Task: estimate the r²SCAN with HSE06's shift result for glassy Zr$_{0.43}$Al$_{0.37}$Hf$_{0.2}$O$_{1.815}$ (remark: a learned potential made the glass).
Answer: theoretical Tauc gap 5.42 eV and refractive index at 633 nm 2.010

Q: What does r²SCAN with HSE06's shift give for glassy silicon magnesium oxynitride (Mg/(Si+Mg) = 0.47, N/(N+O) = 0.53) (remark: a learned potential made the glass)?
A: The theoretical Tauc gap is 4.57 eV and the refractive index at 633 nm is 1.837.

Q: What does r²SCAN with HSE06's shift give for glassy Ta$_{0.6}$Ba$_{0.2}$La$_{0.1}$Si$_{0.1}$O$_{2.05}$ (remark: a learned potential made the glass)?
A: The theoretical Tauc gap is 4.93 eV and the refractive index at 633 nm is 1.980.

Task: estimate the r²SCAN with HSE06's shift result for glassy Ti$_{0.52}$La$_{0.28}$Al$_{0.2}$O$_{1.76}$ (remark: a learned potential made the glass).
Answer: theoretical Tauc gap 4.46 eV and refractive index at 633 nm 2.121

Task: estimate the r²SCAN with HSE06's shift result for glassy Ge$_{0.33}$Sb$_{0.25}$Te$_{0.27}$S$_{0.15}$ (remark: a learned potential made the glass; this method failed a lab check: Tauc gap, between like materials).
Answer: theoretical Tauc gap 0.327 eV

Q: What does r²SCAN with HSE06's shift give for glassy Ti$_{0.5}$Si$_{0.34}$Ta$_{0.16}$O$_{2.08}$ (remark: a learned potential made the glass)?
A: The theoretical Tauc gap is 4.31 eV and the refractive index at 633 nm is 1.980.

Q: What does r²SCAN with HSE06's shift give for amorphous Ge43Se57 (remark: a learned potential made the glass; this method failed a lab check: Tauc gap, between like materials)?
A: The theoretical Tauc gap is 1.20 eV.

Task: estimate the r²SCAN with HSE06's shift result for glassy B$_{0.7}$Na$_{0.3}$O$_{1.2}$ (remark: a learned potential made the glass).
Answer: theoretical Tauc gap 6.79 eV and refractive index at 633 nm 1.502